Computed values

When BaAl4 [I4/mmm] (+4.5% biaxial strain in the (001) plane) is calculated with PET-MAD-S 1.6 (machine-learned potential), the lowest zone-centre optic mode frequency (negative when imaginary) is 92.06 1/cm.
We ran DFT-r2SCAN on PbSb2O6-type CaSb₂O₆ [P-31m] and found that its lowest zone-centre optic mode frequency (negative when imaginary) is 141.8 1/cm, its orientationally averaged electronic relative permittivity ε_r,∞ is 3.358, its polarization-averaged long-wavelength refractive index is 1.833 and its birefringence (n_e − n_o) is -0.179.
We ran MACE-MPA-0 (machine-learned potential) on YSc₂N₃ [Immm] and found that its lowest zone-centre optic mode frequency (negative when imaginary) is 178.1 1/cm.
We ran PET-OMat-S (machine-learned potential) on Co₂PGe [P-6m2] and found that its lowest zone-centre optic mode frequency (negative when imaginary) is 164.7 1/cm.
We ran Stillinger-Weber (force field) on a sheet of WS2 (+3% uniaxial strain along a shortest lattice vector) and found that its lowest zone-centre optic mode frequency (negative when imaginary) is 274.7 1/cm.
We ran DFT-PBEsol on WMo₃ [P2/m] and found that its lowest zone-centre optic mode frequency (negative when imaginary) is 143.5 1/cm.
When TiSe₂O₆ [P2₁/c] (under biaxial strain of +3% in the (100) plane, other dimensions fixed) is calculated with DFT-PBE, the lowest zone-centre optic mode frequency (negative when imaginary) is 42.04 1/cm.
We ran SevenNet-0 (machine-learned potential) on CoNi₂Ge₆ [I4/mmm] and found that its lowest zone-centre optic mode frequency (negative when imaginary) is 58.94 1/cm.
We ran DFT (LDA) on MgZnO₂ [P-4m2] (under biaxial strain of -2% in the (001) plane) and found that its lowest zone-centre optic mode frequency (negative when imaginary) is 173.6 1/cm, its orientationally averaged electronic relative permittivity ε_r,∞ is 3.694, its polarization-averaged long-wavelength refractive index is 1.922 and its birefringence (n_e − n_o) is -0.034.
We ran SevenNet-0 (machine-learned potential) on RbNaH₂O₂ [Pm] and found that its lowest zone-centre optic mode frequency (negative when imaginary) is 71.24 1/cm.
We ran PET-MAD-S 1.6 (machine-learned potential) on KNaI₂ [R-3m] (under biaxial strain of +3% in the (0001) plane) and found that its lowest zone-centre optic mode frequency (negative when imaginary) is 51.84 1/cm.
When Ti₂RuIrO₈ [Cmm2] is calculated with SevenNet-0 (machine-learned potential), the lowest zone-centre optic mode frequency (negative when imaginary) is 81.25 1/cm.